Computed values

## Na3NpO4(OH)2·6H2O (space group C2/c)
r2SCAN+rVV10 results
shear modulus of elasticity: 16.0 GPa
Young's modulus E: 41.9 GPa
Poisson's ratio σ: 0.31
mass density: 3.12 g cm⁻³
bulk modulus of elasticity: 35.9 GPa
universal anisotropy factor AU: 0.28

## Tb3CuSiS7 (space group P63)
r2SCAN results
shear modulus of elasticity: 39.6 GPa
Young's modulus E: 101 GPa
Poisson's ratio σ: 0.28
mass density: 5.44 g cm⁻³
bulk modulus of elasticity: 75.4 GPa
universal anisotropy factor AU: 0.25
lab value: density = 5.493 g/cm³ (hexagonal, calculated from X-ray cell)

## Sr3ZnIrO6 (space group C2/c)
r2SCAN results
shear modulus of elasticity: 50.5 GPa
Young's modulus E: 133 GPa
Poisson's ratio σ: 0.31
mass density: 6.83 g cm⁻³
bulk modulus of elasticity: 118 GPa
universal anisotropy factor AU: 0.58

## LaFeBN (space group P4/nmm)
r2SCAN results
shear modulus of elasticity: 69.6 GPa
Young's modulus E: 179 GPa
Poisson's ratio σ: 0.29
mass density: 6.82 g cm⁻³
bulk modulus of elasticity: 140 GPa
universal anisotropy factor AU: 1.6

## Y4In2O (space group I4/mmm)
r2SCAN results
shear modulus of elasticity: 44.3 GPa
Young's modulus E: 110 GPa
Poisson's ratio σ: 0.24
mass density: 5.66 g cm⁻³
bulk modulus of elasticity: 71.0 GPa
universal anisotropy factor AU: 0.30

## NH4C2HO4 (space group P21/c)
r2SCAN+rVV10 results
shear modulus of elasticity: 8.7 GPa
Young's modulus E: 23.5 GPa
Poisson's ratio σ: 0.34
mass density: 1.71 g cm⁻³
bulk modulus of elasticity: 19.0 GPa
universal anisotropy factor AU: 6.0

## LiHgI3 (space group Cmc21)
r2SCAN+rVV10 results
shear modulus of elasticity: 6.5 GPa
Young's modulus E: 16.9 GPa
Poisson's ratio σ: 0.31
mass density: 5.63 g cm⁻³
bulk modulus of elasticity: 14.5 GPa
universal anisotropy factor AU: 2.2

## Rb4PdAs2S8 (space group P-1)
r2SCAN+rVV10 results
shear modulus of elasticity: 7.1 GPa
Young's modulus E: 18.5 GPa
Poisson's ratio σ: 0.31
mass density: 3.35 g cm⁻³
bulk modulus of elasticity: 14.5 GPa
universal anisotropy factor AU: 4.1

## SrCaMgSbAs (space group Cmc21)
r2SCAN+rVV10 results
shear modulus of elasticity: 26.6 GPa
Young's modulus E: 65.9 GPa
Poisson's ratio σ: 0.24
mass density: 3.96 g cm⁻³
bulk modulus of elasticity: 40.6 GPa
universal anisotropy factor AU: 0.62

## FeCoP6 (space group C2/m)
r2SCAN results
shear modulus of elasticity: 116 GPa
Young's modulus E: 274 GPa
Poisson's ratio σ: 0.19
mass density: 4.32 g cm⁻³
bulk modulus of elasticity: 146 GPa
universal anisotropy factor AU: 0.00

## Ba3AgZn3 (space group C2/m)
r2SCAN results
shear modulus of elasticity: 4.6 GPa
Young's modulus E: 13.0 GPa
Poisson's ratio σ: 0.41
mass density: 5.21 g cm⁻³
bulk modulus of elasticity: 22.6 GPa
universal anisotropy factor AU: 6.3

## LaOsGe3 (space group I4mm)
r2SCAN results
shear modulus of elasticity: 55.2 GPa
Young's modulus E: 142 GPa
Poisson's ratio σ: 0.28
mass density: 9.01 g cm⁻³
bulk modulus of elasticity: 108 GPa
universal anisotropy factor AU: 0.13